First-principles data

The point defect Si_i in zinc silicate phase II was studied in HSE06 (remark: further charges may be stable), where its (+2/+4) transition level above the valence band equals 2.40 eV, its (+2/+4) transition level below the conduction band equals 2.33 eV, its (0/+2) transition level above the valence band equals 4.04 eV and its (0/+2) transition level below the conduction band equals 0.70 eV.
Within r2SCAN, Al on Zr's site next to N on O's site in monoclinic ZrO2 in P21/c (remark: Al_Zr–N_O(+4) has rearranged away from the named sites) is found to have a (+3/+4) transition level above the valence band of 0.37 eV.